First-principles data

GaAlTe2 (space group P4/mmm) by RPA@r2SCAN -> energy of mixing from GaTe and AlTe in the Fm-3m structure -11.87 meV/atom